Computed values

[HSE06] Sr₈Ir₄CoPt₃ (space group R3m) (remark: doubtful: it includes the strain energy of another functional's geometry): ΔH_f = -0.43 eV atom⁻¹
[PET-OMat-S+D3(BJ) (machine-learned potential)] Mg2Hg6S5Se3 (space group P3m1): ΔH_f = -0.47 eV atom⁻¹
[SevenNet-l3i5 (machine-learned potential)] Cr₄CoRh (space group F4̄3m): volume = 12.4 Å³ per atom
[r2SCAN] cubic Laves phase uranium dialuminide: magnetic moment per atom = 0.99 μB/atom
[MACE-MPA-0 (machine-learned potential)] RuInS₄ (space group P2₁/c) (remark: without LO-TO splitting): top zone-centre optical mode = 359 cm-1
[r2SCAN] Mn3AuN (space group P-4m2), -1.5% biaxial strain in the (110) plane: mean density of states in a window of roughly ±0.4 eV centred on E_F = 0.419 states/eV per atom, maximum site-projected spin moment = 3.788 Bohr magnetons, E(ε) − E(0) = 4.959 meV atom⁻¹, average in-plane stress (tensile positive) = -3.910 GPa
[PBEsol] TaFeAs (space group P6̄2m): polycrystalline transverse sound velocity = 2.792 km s⁻¹, θ_D^el = 389.8 K
[rev-vdW-DF2] WMo2Se6 (space group P-6m2), +3% biaxial strain in the (0001) plane: calculated band gap = 0.61 eV
[r²SCAN+D3(BJ)] ordered WS₁.₅Se₀.₅ (space group R3m), biaxially strained by -1.2% in the (0001) plane: E(ε) − E(0) = 5.001 meV atom⁻¹, average in-plane stress (tensile positive) = -3.658 GPa
[PBEsol] Ti₅CoSi₂ (space group P4̄m2): elastic constant C33 = 329.8 GPa, elastic constant C44 = 39.40 GPa, polycrystalline Poisson's ratio ν (Hill average) = 0.333, longitudinal wave velocity of the polycrystalline aggregate = 6.621 km s⁻¹, polycrystalline transverse sound velocity = 3.310 km s⁻¹, θ_D^el = 458.9 K
[MACE-MPA-0 (machine-learned potential)] ordered Hf₁.₅Zr₂.₅C₂SO (space group Pm): ΔH_f = -1.57 eV atom⁻¹
[vdW-DF3-opt1] TlGaSTe (space group P3m1), +3% biaxial strain in the (0001) plane: volume = 29.5 Å³ per atom